First-principles data

## coincidence interface of tetragonal WSi2(110) with Ti-terminated TiN(111), 4:9 lattice match, 0.2° rotation, strains of 1.2% and 0.4% in TiN
DFT (r2SCAN) results
remark: an idealized interface
nearest-neighbour Si–N distance across the interface: 3.49 Å
nearest-neighbour Si–Ti distance across the interface: 2.46 Å
nearest-neighbour W–N distance across the interface: 3.62 Å
nearest-neighbour W–Ti distance across the interface: 2.55 Å